First-principles data

When a Zn atom (neighbours O at 2.02, 2.06, 2.07 and 2.12 Å; H at 1.72 Å; nearest metal Zn at 2.82 Å; 1.72 Å from the defect) at an O vacancy holding one H (charge +1; as H on metal; the missing O was bonded to 2 Ga and 1 Zn; nearest metals Ga at 1.8 Å, Ga at 2.0 Å, Zn at 2.7 Å, Zn at 2.9 Å and Zn at 3.2 Å) in amorphous phase of InGaZnO4 (3 K/ps quench) is calculated with HSE06 on r2SCAN geometries (remark: such values missed their lab check; a learned potential made the glass), the C_Q(⁶⁷Zn) is 17.7 MHz and the asymmetry parameter of the nuclear quadrupole interaction is 0.25.
We ran LAK on r2SCAN geometries on a Zn atom (bonded to 4 O; 3.84 Å from the defect) at interstitial H (charge -1; as H on metal; nearest metals Zn at 1.5 Å, In at 2.0 Å, In at 3.3 Å, Zn at 3.6 Å and In at 3.7 Å) in amorphous 1:1:2 indium-gallium-zinc oxide (remark: such values missed their lab check; a learned potential made the glass; usually not the lowest form at this charge; includes a lasting rearrangement of the glass) and found that its C_Q(⁶⁷Zn) is 19.6 MHz.
We ran HSE06 on r2SCAN geometries on a Zn atom (bonded to 4 O; 3.37 Å from the defect) at interstitial H (charge -1; as H on metal; nearest metals Zn at 1.7 Å, Zn at 1.7 Å, In at 2.8 Å, Ga at 3.0 Å and Zn at 3.4 Å) in amorphous 1:1:4 indium-gallium-zinc oxide (remark: such values missed their lab check; a learned potential made the glass; usually not the lowest form at this charge; the sign means little, as η is near 1) and found that its C_Q(⁶⁷Zn) is 14.9 MHz.
We ran r²SCAN on a Zn atom (bonded to 4 O; 2.38 Å from the defect) at interstitial H (charge -1; as a hydroxyl; nearest metals Zn at 2.4 Å, Ga at 2.5 Å, Ga at 2.6 Å, In at 2.8 Å and Ga at 2.8 Å) in amorphous In-Ga-Zn oxide (In:Ga:Zn = 2:1:2) (remark: such values missed their lab check; a learned potential made the glass; the structure isn't a minimum in HSE06; it may ionize in a larger cell; metals trap two of the electrons, and in HSE06 such forms are almost never as stable as charge +1; includes a lasting rearrangement of the glass) and found that its C_Q(⁶⁷Zn) is 27.6 MHz and its asymmetry parameter of the nuclear quadrupole interaction is 0.84.
We ran r²SCAN on a Zn atom (bonded to 4 O; 3.54 Å from the defect) at an O vacancy holding one H (charge +1; as H on metal; the missing O was bonded to 1 In, 1 Ga and 2 Zn; nearest metals Zn at 2.0 Å, Zn at 2.0 Å, In at 2.5 Å, Ga at 2.9 Å and Ga at 3.2 Å) in amorphous In-Ga-Zn oxide (In:Ga:Zn = 3:1:2) (remark: such values missed their lab check; a learned potential made the glass) and found that its C_Q(⁶⁷Zn) is -14.3 MHz and its asymmetry parameter of the nuclear quadrupole interaction is 0.76.
When a Zn atom (bonded to 4 O; 3.71 Å from the defect) at an O vacancy (charge +2; the missing O was bonded to 2 Ga and 2 Zn; nearest metals Zn at 2.4 Å, Ga at 2.4 Å, Zn at 2.5 Å, Ga at 3.0 Å and Zn at 3.1 Å) in amorphous In-Ga-Zn oxide (In:Ga:Zn = 1:3:6) is calculated with HSE06 on r2SCAN geometries (remark: such values missed their lab check; a learned potential made the glass), the C_Q(⁶⁷Zn) is -12.7 MHz.
We ran HSE06 on r2SCAN geometries on a Zn atom (bonded to 4 O at 1.93 to 2.05 Å) in amorphous In-Zn oxide (In:Zn = 1:1) (defect-free, quenched sample 1) (remark: such values missed their lab check; a learned potential made the glass) and found that its C_Q(⁶⁷Zn) is 23.0 MHz.
We ran r²SCAN on a Zn atom (bonded to 4 O; 3.77 Å from the defect) at interstitial H (charge +1; as a hydroxyl; nearest metals Zn at 2.5 Å, In at 2.5 Å, In at 2.7 Å, In at 2.7 Å and In at 2.8 Å) in amorphous In-Zn oxide (In:Zn = 1:2) (remark: such values missed their lab check; a learned potential made the glass) and found that its C_Q(⁶⁷Zn) is -19.7 MHz and its asymmetry parameter of the nuclear quadrupole interaction is 0.33.